Computed values

crystal & space group & theory & remark & result \\
\hline
intermetallic Au$_3$Al$_2$ & #139 & PET-OMAD-S (machine-learned potential) & - & elastic constant C44 32.29 GPa; Poisson's ratio (Hill average) 0.415 \\
ordered Cd$_{0.5}$Hg$_{0.5}$S$_{0.5}$Te$_{0.5}$ & #160 & Stillinger-Weber (force field) & - & elastic constant C44 19.67 GPa; Poisson's ratio (Hill average) 0.317; longitudinal speed of sound in a polycrystal 3.364 km/s; transverse speed of sound in a polycrystal 1.742 km/s; elastic Debye temperature 188.9 K \\
ordered LiGa$_{0.5}$Al$_{0.5}$Se$_2$ & #121 & MACE-MPA-0 (machine-learned potential) & - & elastic constant C44 20.64 GPa; Poisson's ratio (Hill average) 0.278; longitudinal speed of sound in a polycrystal 4.031 km/s; transverse speed of sound in a polycrystal 2.236 km/s; elastic Debye temperature 258.3 K \\
ordered Ta$_{0.5}$Nb$_{1.5}$CN & #187 & PET-OMat-S (machine-learned potential) & - & elastic constant C44 123.9 GPa; Poisson's ratio (Hill average) 0.288; longitudinal speed of sound in a polycrystal 7.215 km/s; transverse speed of sound in a polycrystal 3.940 km/s; elastic Debye temperature 586.5 K \\
intermetallic Ti$_2$NbPt & #225 & DFT-PBEsol & - & elastic constant C44 65.06 GPa; Drude plasma energy (mean over directions) 4.484 eV; resistivity times mean free path, ρλ (mean over directions) 9.917 10⁻¹⁶ Ω m²; Poisson's ratio (Hill average) 0.324; longitudinal speed of sound in a polycrystal 5.283 km/s; transverse speed of sound in a polycrystal 2.694 km/s \\
intermetallic Hf$_2$VRu & #123 & SevenNet-l3i5 (machine-learned potential) & not the ground state & elastic constant C44 32.05 GPa; Poisson's ratio (Hill average) 0.393; longitudinal speed of sound in a polycrystal 4.190 km/s; transverse speed of sound in a polycrystal 1.757 km/s; elastic Debye temperature 229.3 K \\
intermetallic V$_2$Ru$_3$Zn & #123 & PET-OMAD-S (machine-learned potential) & - & elastic constant C44 103.0 GPa; Poisson's ratio (Hill average) 0.302; longitudinal speed of sound in a polycrystal 6.099 km/s; transverse speed of sound in a polycrystal 3.247 km/s; elastic Debye temperature 458.2 K \\
intermetallic InAgCu$_2$Sn$_8$ & #139 & MACE-MPA-0 (machine-learned potential) & - & elastic constant C44 1.29 GPa; Poisson's ratio (Hill average) 0.452 \\